DFT results

Q: What does r²SCAN ΔSCF on r²SCAN+rVV10 geometries give for a Hf atom (in C4H11HfN2; bonded to 2 N and C, and to 2 O of the surface) of the adsorbed product of the step O-Hf(NMe2)3* → O-Hf(NMe2)(NMeCH2)* + HNMe2 (earlier: Hf(NMe2)4 binds at O-H and loses NMe2 as HNMe2) on hydroxylated (-111) surface of monoclinic HfO2 with 2.3 terminal and 2.3 bridging OH groups per nm² (0.76 nm⁻² coverage) (remark: its lab check passed, but had no case like this; its calibration, in a metal, may not carry over; the product may have lower forms; less sure for a transition metal in a compound)?
A: The Hf 4f7/2 core-electron binding energy (CEBE) from the adsorbate-free substrate's vacuum level on a scale anchored to one measured line is 20.46 eV.

Task: estimate the ωB97M-V//ωB97X-D3(BJ) result for gaseous SnCl3(NSi2H6) (name: trichloro(disilylamido)tin) (remark: not checked against measurements).
Answer: IP_vert 10.06 eV, electron affinity at the fixed neutral geometry 0.83 eV, adiabatic electron affinity EA_ad 2.29 eV and anion VDE 3.77 eV